Computed values

When the reaction Si-C + NH3 → Si-NH2 + H-C of one molecule with one Si-C bond in hydrogenated amorphous silicon carbonitride (SiCN:H) with 39% H (modelled as Si36N22C28H54) (at one 1.96 Å bond picked for a low transition state, with the attacked Si bonded to 1 N and 3 C, and the leaving C to 1 H and 3 Si at angles of 102°, 111° and 121° to the bond, in the product) is calculated with r2SCAN+rVV10 (remark: the glass is a bond-switching model), the distance from the attacked Si to the leaving C is 3.31 Å, the distance from the attacked Si to the molecule's N is 1.73 Å, the distance from the molecule's N to the transferred H is 2.22 Å and the distance from the leaving C to the transferred H is 1.09 Å.